Calculated properties

Sc2Te3 in C2/m, no. 12, (010) surface plane, t_film = 12.2 Å
functional: DFT (LDA)
electron affinity χ: 4.43 eV

Cu2Sn3 in P63/mmc
functional: DFT (r2SCAN)
E_f: 0.07 eV per atom

Cu2Sc3CsTe6 in C2/m, no. 12
functional: hybrid DFT (HSE06)
computed maximum bandgap in the neighbourhood of the Fermi energy: 0.756 eV
computed energy gap between occupied and unoccupied states: 0.756 eV

GaHf6Sb2 in P-62m, no. 189, (10-10) surface plane, t_film = 13.0 Å
functional: r²SCAN+D3(BJ)-ATM
surface energy: 1.93 J/m2

WLuO4 in P2/c, no. 13, Ta_W, sublattice concentration 1/4
functional: DFT (r2SCAN)
near-Fermi-level density of states (DOS, window half-width ≈ 0.4 eV): 0.339 states/eV per atom

CuRh3Mg4 in I4/mmm, no. 139, (100) surface plane, t_film = 4.4 Å
functional: DFT (r2SCAN)
average nearest-neighbour interatomic distance: 2.612 angstrom
vertical distance between the film's topmost and bottommost nuclei: 2.766 angstrom
shortest interatomic contact: 2.582 angstrom

ErH3 in P-3c1, no. 165
functional: HISS
near-Fermi-level density of states (DOS, window half-width ≈ 0.4 eV): 0.004 states/eV per atom
max. atomic spin moment ms: 2.945 μB

ordered Hf0.25Zr0.75TiN in Pm, no. 6, V_N^0 (next to 5 Ti and 1 Zr), calculated in a cell of 24 atoms
functional: PBEsol+DMFT
maximum long-time d-shell magnetic moment in the paramagnetic phase: 0.119 μB
highest instantaneous on-site magnetic moment of the d electrons: 1.564 μB

SnZnBa2 in P21/m, no. 11, (010) surface plane, t_film = 12.0 Å
functional: DFT-PBEsol
electron affinity χ: 2.64 eV

V3S5 in P1, neutral S vacancy (site 2 of 10), 32-atom cell
functional: DFT-PBEsol
near-Fermi-level density of states (DOS, window half-width ≈ 0.4 eV): 0.464 states/eV per atom
spin polarization near the Fermi level: 6.86 %
net μ_spin per cell: 0.399 μB
max. atomic spin moment ms: 0.376 μB

InLaCa2Se2S2 in P2/m, no. 10
functional: hybrid DFT (HSE06)
hole effective mass mh* harmonically averaged over directions: 0.451 mₑ
mixing enthalpy with respect to P2/m Ca2LaInSe4 and P2/m Ca2LaInS4: 7.834 meV/atom

AlZr5Sb3 in P63/mcm, no. 193, Zr_Al^0, 36-atom supercell, elemental reference states
functional: hybrid DFT (HSE06)
remark: doubtful: it includes the strain energy of another functional's geometry
formation energy: 2.77 eV

Al2WTi3C2 in P3m1, no. 156, (11-20) surface plane, t_film = 7.5 Å
functional: DFT-PBEsol
surface energy: 2.82 J/m2

CrW in P4/nmm, no. 129, (001) surface plane, t_film = 12.0 Å
functional: BLYP
remark: doubtful: it includes the strain energy of another functional's geometry
surface energy: 3.05 J/m2

Gd2AgZn in P4/mmm, (110) surface, 7.6 Å film
functional: hybrid DFT (HSE06)
work function: 3.36 eV

La6RuSn2 in P-62m
functional: optB88-vdW
near-Fermi-level density of states (DOS, window half-width ≈ 0.2 eV): 1.179 states/eV per atom